First-principles data

formula; space group; case; functional; E_form of the lowest-energy stoichiometric antisite pair [eV]
Sr5Mg24Ge18; Cmmm; elements: metals; DFT (LDA); 1.87